{"formula": "hexagonal Mn5Si3", "xc": "DFT-r2SCAN", "mean formation energy of a set of vacancies [eV]": 1.60}